Calculated properties

SrCaMnWO6 (F-43m) / r2SCAN+U / n-type DOS effective mass 6.9 m₀ / effective DOS N_c (T = 300 K) 4.5e+20 cm^-3 / separation between the lowest conduction band and the next one of the same spin 0.02 eV / effective hole mass 9.3 m₀ / density-of-states mass m_d* for holes 16 m₀ / VB effective density of states at 300 K 1.6e+21 cm^-3
C4H4CoN2O6V2 (C2/c) / r2SCAN+rVV10 / n-type DOS effective mass 7.3 m₀ / effective DOS N_c (T = 300 K) 4.9e+20 cm^-3 / separation between the lowest conduction band and the next one of the same spin 0.21 eV / effective hole mass 7.4 m₀ / density-of-states mass m_d* for holes 7.2 m₀ / VB effective density of states at 300 K 4.8e+20 cm^-3
CaFeF6 (P-1) / r2SCAN+U / n-type DOS effective mass 8.0 m₀ / effective DOS N_c (T = 300 K) 5.7e+20 cm^-3 / exchange splitting between the conduction band minima of the two spin channels 1.77 eV / effective hole mass 4.8 m₀ / density-of-states mass m_d* for holes 5.6 m₀ / VB effective density of states at 300 K 3.3e+20 cm^-3
V5O12 (C2) / r2SCAN+U / n-type DOS effective mass 6.8 m₀ / effective DOS N_c (T = 300 K) 4.4e+20 cm^-3 / separation between the lowest conduction band and the next one of the same spin 0.23 eV / effective hole mass 11 m₀ / density-of-states mass m_d* for holes 10 m₀ / VB effective density of states at 300 K 8.2e+20 cm^-3
PrHoS3 (Cmcm) / r2SCAN meta-GGA / n-type DOS effective mass 0.56 m₀ / effective DOS N_c (T = 300 K) 1.1e+19 cm^-3 / energy difference between the first and second conduction bands 0.81 eV / effective hole mass 0.74 m₀ / density-of-states mass m_d* for holes 0.85 m₀ / VB effective density of states at 300 K 2e+19 cm^-3
ScGaO3 (R-3) / r2SCAN meta-GGA / n-type DOS effective mass 8.9 m₀ / effective DOS N_c (T = 300 K) 6.6e+20 cm^-3 / energy difference between the first and second conduction bands 0.12 eV / effective hole mass 2.1 m₀ / density-of-states mass m_d* for holes 10 m₀ / VB effective density of states at 300 K 8.4e+20 cm^-3
FeAsTe (P2_1) / r2SCAN meta-GGA / n-type DOS effective mass 6.3 m₀ / effective DOS N_c (T = 300 K) 3.9e+20 cm^-3 / energy difference between the first and second conduction bands 0.00 eV / effective hole mass 2.9 m₀ / density-of-states mass m_d* for holes 4.5 m₀ / VB effective density of states at 300 K 2.4e+20 cm^-3
C7H8O2S (P2_1/c) / r2SCAN+rVV10 / n-type DOS effective mass 6.5 m₀ / effective DOS N_c (T = 300 K) 4.2e+20 cm^-3 / energy difference between the first and second conduction bands 0.00 eV / effective hole mass 10 m₀ / density-of-states mass m_d* for holes 12 m₀ / VB effective density of states at 300 K 1.1e+21 cm^-3